Calculated properties

crystal & system & theory & remark & result \\
\hline
β-Si3N4(0001) with 6.0 OH and 6.0 NH per nm² & surface O atom (bonded to Si, and to Si of the adsorbate; accepting an H bond from N; level with the adsorbate-free surface's top heavy atom) beside the adsorbed product of the step O-H* + SiMe3(NMe2) → O-SiMe3* + HNMe2, coverage 0.67 per nm² & PBEsol ΔSCF on r2SCAN+rVV10 geometries & its lab check passed, but had no case like this; the surface is metastable, as it has a lower form; the product may have lower forms & core-level O 1s binding energy (from the vacuum level of the adsorbate-free surface, calibrated to one measured line) 537.31 eV \\
α-cristobalite SiO2(101) with 4.9 single silanols per nm² & O atom (in C12H29HfO4; bonded to C and Hf; one of 3 alike) of reacted Hf(OiPr)4 (turned into C12H29HfO4 (with H from the slab, on O)), coverage 0.61 per nm² & r2SCAN ΔSCF on r2SCAN+rVV10 geometries & its lab check passed, but had no case like this; other products may be lower & core-level O 1s binding energy (from the vacuum level of the adsorbate-free surface, calibrated to one measured line) 536.03 eV; core-level O 1s binding-energy shift (relative to the substrate's own line) -1.94 eV; initial-state part of the O 1s shift (relative to the substrate's own line) -1.25 eV; final-state (screening) part of the O 1s shift (relative to the substrate's own line) -0.69 eV \\
a-InGaZnO$_4$ with OH coverage of 6.9 nm⁻² & surface O atom (bonded to Ga and In, and to Al of the adsorbate; 1.2 Å below the adsorbate-free surface's top heavy atom) beside the adsorbed product of the step O-AlMe2* + H2O → O-AlMe(OH)* + CH4 (earlier: AlMe3 monomer binds at O-H and loses Me as CH4), coverage 0.86 per nm² & HSE06 ΔSCF on r2SCAN+rVV10 geometries & its lab check passed, but had no case like this; one small patch, and a learned potential made the glass; the surface is metastable, as it has a lower form; the product may have lower forms & core-level O 1s binding energy (from the vacuum level of the adsorbate-free surface, calibrated to one measured line) 535.39 eV; core-level O 1s binding-energy shift (relative to the substrate's own line) 0.85 eV \\
0.5 ML O(3-fold hollow)/Mo(110)-(2×1) & O atom (bonded to C, and to 2 Mo of the surface) of intact adsorbed EtCOOH, coverage 0.89 per nm² & RPBE ΔSCF on r2SCAN+rVV10 geometries & its lab check passed, but had no case like this & core-level O 1s binding energy (from the Fermi level, calibrated to one measured line) 532.78 eV \\
pristine α-Al$_2$O$_3$(0001) & surface O atom (bonded to H and 3 Al; 0.1 Å below the adsorbate-free surface's top heavy atom) beside reacted HBr (split into Br (on Al) and H (on O)), coverage 0.73 per nm² & r2SCAN ΔSCF on r2SCAN+rVV10 geometries & its lab check passed, but had no case like this; other products may be lower & core-level O 1s binding energy (from the vacuum level of the adsorbate-free surface, calibrated to one measured line) 537.94 eV; core-level O 1s binding-energy shift (relative to the substrate's own line) 2.61 eV; initial-state part of the O 1s shift (relative to the substrate's own line) 1.87 eV; final-state (screening) part of the O 1s shift (relative to the substrate's own line) 0.74 eV \\
a-Al$_2$O$_3$/a-SiO$_2$ stack & mean line of the regular O atoms inside the amorphous SiO2 in a stack & PBEsol ΔSCF on HSE06 geometries & one small model of the interface; includes this model's interface dipole & core-level O 1s binding energy (from the valence band maximum of amorphous Al2O3, calibrated to one measured line) 530.48 eV \\
fluorinated monoclinic HfO2(-111), with 18.3 F per nm² & surface O atom (bonded to 3 Hf; 3.2 Å below the adsorbate-free surface's top heavy atom; one of 2 alike) beside intact adsorbed SiMe3(NMe2), coverage 0.76 per nm² & HSE06 ΔSCF on r2SCAN+rVV10 geometries & its lab check passed, but had no case like this; the surface is metastable, as it has a lower form; a bond of the surface opens & core-level O 1s binding energy (from the vacuum level of the adsorbate-free surface, calibrated to one measured line) 537.66 eV; core-level O 1s binding-energy shift (relative to the substrate's own line) -0.29 eV \\
bare Si(100), with buckled dimers (p(2×2)) & O atom (in C5O5W; bonded to C; O-C 1.15 Å; one of 3 alike) of reacted W(CO)6 (split into C5O5W (on Si) and CO (on Si)), coverage 0.85 per nm² & r2SCAN ΔSCF on r2SCAN+rVV10 geometries & its lab check passed, but had no case like this; other products may be lower & core-level O 1s binding energy (from the vacuum level of the adsorbate-free surface, calibrated to one measured line) 538.24 eV \\
clean (100)-oriented MgO surface & surface O atom (bonded to 5 Mg, and to Zn of the adsorbate; 0.1 Å above the adsorbate-free surface's top heavy atom) beside intact adsorbed ZnEt2, coverage 0.71 per nm² & r2SCAN ΔSCF on r2SCAN+rVV10 geometries & its lab check passed, but had no case like this & core-level O 1s binding energy (from the vacuum level of the adsorbate-free surface, calibrated to one measured line) 534.07 eV; core-level O 1s binding-energy shift (relative to the substrate's own line) 0.20 eV; initial-state part of the O 1s shift (relative to the substrate's own line) 0.61 eV; final-state (screening) part of the O 1s shift (relative to the substrate's own line) -0.41 eV \\
adsorbate-free Ta(110) & O atom (in CO; bonded to C, and to 3 Ta of the surface) of the adsorbed product of the step Ru(dmbd)(CO)3 → Ru(dmbd)(CO)2* + CO* (dmbd = 2,3-dimethylbutadiene), coverage 0.81 per nm² & RPBE ΔSCF on r2SCAN+rVV10 geometries & its lab check passed, but had no case like this; the product may have lower forms & core-level O 1s binding energy (from the Fermi level, calibrated to one measured line) 532.28 eV \\
hydroxylated monoclinic ZrO2(-111), with 4.5 bridging OH per nm² & O atom (bonded to H and C, and to Zr of the surface; donating an H bond to O) of intact adsorbed HCOOH, coverage 0.75 per nm² & PBEsol ΔSCF on r2SCAN+rVV10 geometries & its lab check passed, but had no case like this; at best metastable, as a reacted form is lower; a bond of the surface opens & core-level O 1s binding energy (from the vacuum level of the adsorbate-free surface, calibrated to one measured line) 537.29 eV; core-level O 1s binding-energy shift (relative to the substrate's own line) 2.46 eV \\
bare W(110) & O atom (bonded to 3 W of the surface) of reacted CO2 (split into CO (on W) and O (on W)), coverage 0.88 per nm² & r2SCAN ΔSCF on r2SCAN+rVV10 geometries & its lab check passed, but had no case like this; other products may be lower & core-level O 1s binding energy (from the Fermi level, calibrated to one measured line) 530.58 eV \\